Computed values

| Formula | System | Method | Remark | Result |
|---|---|---|---|---|
| H2O adsorbed on amorphous SiO2 with 4.1 F per nm² | coverage 0.69 per nm², intact | r2SCAN+rVV10 | one small patch, and a learned potential made the glass; the surface is metastable, as it has a lower form | shortest hydrogen-to-acceptor distance, O-H···O, with the H from the adsorbate 2.15 Å; largest adsorption-induced change in O-H bond length 0.002 Å |
| SiH2(NHtBu)2 adsorbed on hydroxylated α-Al2O3(0001), with 15.3 bridging OH per nm² | coverage 0.73 per nm², intact | r2SCAN+rVV10 | - | shortest N-H···O hydrogen bond length, from adsorbate H to acceptor O 1.99 Å; largest adsorption-induced change in C-N bond length 0.020 Å; largest adsorption-induced change in Si-N bond length 0.017 Å; largest adsorption-induced change in N-H bond length 0.013 Å |
| HexSH adsorbed on β-Si3N4(0001) with 6.0 F and 6.0 NH per nm² | coverage 0.67 per nm², intact | r2SCAN+rVV10 | - | minimum H-bond length, surface N-H···S (H···acceptor distance) 2.61 Å |